{"formula": "hydroxylated monoclinic HfO2(-111) surface (2.3 terminal OH/nm², 2.3 bridging OH/nm²)", "case": "surface Hf atom (bonded to 6 O, and to O of the adsorbate; 1.6 Å below the adsorbate-free surface's top heavy atom; one of 3 alike) beside intact adsorbed Co(CO)3(NO), surface concentration Γ = 0.76 nm⁻²", "xc": "PBEsol ΔSCF on r2SCAN+rVV10 geometries", "remark": "its lab check passed, but had no case like this; its calibration, in a metal, may not carry over; a bond of the surface opens; less sure for a transition metal in a compound", "core-level Hf 4f7/2 binding energy (from the vacuum level of the adsorbate-free surface, calibrated to one measured line) [eV]": 21.12}